DFT results

compound  space group  theory  volume per atom [A^3/atom]
RhCuNb2  C2/m, #12  PET-OMat-S (machine-learned potential)  15.5